Computed values

* SrCo3Ga2 (space group P6/mmm), on the lattice of SrIr3Ga2: LDA density of states within about 0.2 eV of the Fermi energy 1.517 states/eV per atom, spin polarization near the Fermi level -63.23 %, max. atomic spin moment m_s 0.791 Bohr magnetons
* barium copper oxide (Ba2CuO3) (space group Immm, #71): r2SCAN+D4 density of states within about 0.2 eV of the Fermi energy 0.115 states/eV per atom
* titanium tantalum germanide (Ti2TaGe6) (space group C222, #21): GGA-PBEsol density of states within about 0.2 eV of the Fermi energy 0.337 states/eV per atom, G_Hill 110.2 GPa, E_VRH 262.6 GPa, polycrystalline Poisson's ratio ν (Hill average) 0.191, longitudinal acoustic velocity (polycrystalline average) 5.843 km s⁻¹, transverse elastic wave velocity in the polycrystal 3.611 km s⁻¹
* YAu3B2 (space group P6/mmm), on the lattice of YIr3B2: r²SCAN density of states within about 0.2 eV of the Fermi energy 0.456 states/eV per atom, Drude plasma energy ħω_p averaged over directions 6.000 eV, intraband plasma frequency ω_p (E ∥ ab) 5.505 eV, intraband plasma energy for polarisation parallel to the c axis 6.883 eV, ρ_0λ averaged over transport directions 9.361 10⁻¹⁶ Ω m², resistivity–mean free path product in the basal plane 10.99 10⁻¹⁶ Ω m²
* TaCr2Mn intermetallic (space group F-43m, #216): N12 density of states within about 0.2 eV of the Fermi energy 0.710 states/eV per atom, avg. Fermi velocity v_F 2.206 10⁵ m/s
* CdSn2Se2Te (space group P3m1, #156), under biaxial strain of -1.5% in the (0001) plane: GGA-PBEsol density of states within about 0.2 eV of the Fermi energy 0.074 states/eV per atom, elastic strain energy 2.543 meV/atom, direction-averaged in-plane stress σ_ip (positive for tension) -1.037 GPa
* TaRh5 (space group Cmmm): r2SCAN+rVV10 density of states within about 0.2 eV of the Fermi energy 0.737 states/eV per atom
* Nb3Ru intermetallic (space group Fm-3m, #225), at 15 GPa: GGA-PBEsol density of states within about 0.2 eV of the Fermi energy 0.501 states/eV per atom, avg. Fermi velocity v_F 5.926 10⁵ m/s
* Au4AgIn intermetallic (space group C2/m, #12): HISS+SOC density of states within about 0.2 eV of the Fermi energy 0.258 states/eV per atom
* V2Fe intermetallic (space group P-3m1, #164), at 2.5 GPa: r2SCAN-L density of states within about 0.2 eV of the Fermi energy 0.524 states/eV per atom
* ordered HgS0.25Se0.5Te0.25 (space group Cmmm, #65), keeping the Eu4SSe2Te lattice: LDA+U+SOC density of states within about 0.2 eV of the Fermi energy 0.626 states/eV per atom
* yttrium nickel telluride (Y2Ni2Te) (space group P-6m2, #187): GGA-PBEsol density of states within about 0.2 eV of the Fermi energy 1.189 states/eV per atom
* NbSnS2Se2 (space group P-6m2, #187): TASK density of states within about 0.2 eV of the Fermi energy 0.621 states/eV per atom
* ordered SrRu2SiAs0.5P0.5 (space group Amm2, #38), -1% [010] uniaxial strain: r²SCAN density of states within about 0.2 eV of the Fermi energy 0.449 states/eV per atom, elastic strain energy 1.496 meV/atom, tension-positive uniaxial stress -2.514 GPa
* palladium platinum germanide (PdPtGe) (space group P4/nmm, #129), keeping the PdNiGe lattice: LDA density of states within about 0.2 eV of the Fermi energy 0.134 states/eV per atom
* VPt3 (space group Pm-3m), +3% uniaxial strain along [001], other dimensions held: WC density of states within about 0.2 eV of the Fermi energy 1.156 states/eV per atom, avg. Fermi velocity v_F 2.339 10⁵ m/s, spin polarization near the Fermi level 74.03 %, max. atomic spin moment m_s 1.448 Bohr magnetons [lab value: unstrained VPt3 (phase not stated): ordered moment = 1 μB (for V, 1.7 K, atomically ordered)]
* V4Al3 intermetallic (space group I4/mmm, #139): MS0 density of states within about 0.2 eV of the Fermi energy 0.549 states/eV per atom
* AgZn2Al intermetallic (space group Pmmn, #59): r2SCAN+rVV10 density of states within about 0.2 eV of the Fermi energy 0.175 states/eV per atom
* PtNi5 intermetallic (space group P-6m2, #187), under biaxial strain of +1.5% in the (0001) plane: LDA density of states within about 0.2 eV of the Fermi energy 1.964 states/eV per atom, spin polarization near the Fermi level -79.57 %, max. atomic spin moment m_s 0.662 Bohr magnetons, direction-averaged in-plane stress σ_ip (positive for tension) 5.672 GPa
* LaZn4In (space group Cmmm), on the lattice of LaCu4In: HSE03 density of states within about 0.2 eV of the Fermi energy 0.231 states/eV per atom
* strontium indium oxide (Sr3InO) (space group Pm-3m, #221), under biaxial strain of -2% in the (001) plane: revTPSS density of states within about 0.2 eV of the Fermi energy 0.865 states/eV per atom, direction-averaged in-plane stress σ_ip (positive for tension) -1.002 GPa
* CSi3 (space group P-6m2, #187): GGA-PBEsol density of states within about 0.2 eV of the Fermi energy 0.241 states/eV per atom
* Mg2Ti3Ag intermetallic (space group P4/mmm, #123): r2SCAN+D3(BJ)-ATM (remark: doubtful) density of states within about 0.2 eV of the Fermi energy 0.595 states/eV per atom, spin polarization near the Fermi level 4.76 %, max. atomic spin moment m_s 1.185 Bohr magnetons
* ordered Ti0.5Zr0.5In0.5Ga0.5 (space group P4mm, #99): AM05+SOC density of states within about 0.2 eV of the Fermi energy 0.770 states/eV per atom, avg. Fermi velocity v_F 3.380 10⁵ m/s
* radium cadmium antimonide (RaCd2Sb2) (space group P-3m1, #164), at 4 GPa: LDA density of states within about 0.2 eV of the Fermi energy 0.037 states/eV per atom
* Sc2PtAg intermetallic (space group P4/mmm, #123), keeping the Sc2NiAg lattice: r²SCAN density of states within about 0.2 eV of the Fermi energy 0.639 states/eV per atom, avg. Fermi velocity v_F 5.330 10⁵ m/s
* tantalum tetrafluoride (space group I4/mmm, #139): rVV10 density of states within about 0.2 eV of the Fermi energy 0.594 states/eV per atom
* HfVW2 intermetallic (space group F-43m, #216): HSEsol density of states within about 0.2 eV of the Fermi energy 0.975 states/eV per atom, avg. Fermi velocity v_F 5.773 10⁵ m/s
* hexagonal molybdenum phosphide, [0001], [11-20] shear strain component = +3%: GGA-PBEsol density of states within about 0.2 eV of the Fermi energy 0.386 states/eV per atom, avg. Fermi velocity v_F 6.264 10⁵ m/s, Drude plasma energy ħω_p averaged over directions 5.537 eV, ρ_0λ averaged over transport directions 11.14 10⁻¹⁶ Ω m², elastic strain energy 7.162 meV/atom, stress in shear 5.442 GPa
* Cu2AgB (space group R3m): GGA-PBEsol density of states within about 0.2 eV of the Fermi energy 0.346 states/eV per atom, G_Hill 42.56 GPa, E_VRH 116.3 GPa, second-order elastic constant C11 196.1 GPa, second-order elastic constant C12 107.2 GPa, second-order elastic constant C13 120.3 GPa
* Sc2CuAg (space group P4/mmm): GGA-PBEsol (remark: doubtful) density of states within about 0.2 eV of the Fermi energy 0.755 states/eV per atom, avg. Fermi velocity v_F 3.678 10⁵ m/s
* V2CuC (space group R-3m), on the lattice of V2RhC: GGA-PBEsol density of states within about 0.2 eV of the Fermi energy 0.726 states/eV per atom, avg. Fermi velocity v_F 2.869 10⁵ m/s, Drude plasma energy ħω_p averaged over directions 4.101 eV, intraband plasma frequency ω_p (E ∥ ab) 4.153 eV, intraband plasma energy for polarisation parallel to the c axis 3.996 eV, ρ_0λ averaged over transport directions 10.02 10⁻¹⁶ Ω m²